Q: What does r2SCAN+rVV10 give for LaLuBiO2 (C2/m)?
A: The density is 8.79 g/cm³, the energy above competing phases is 31 meV/atom, the cohesive energy is 6.34 eV/atom and the states at Fermi level is 0.06 per eV per atom.

Q: What does r2SCAN give for LiCuTi2O3 (P4/mmm)?
A: The formation energy is -2.18 eV per atom.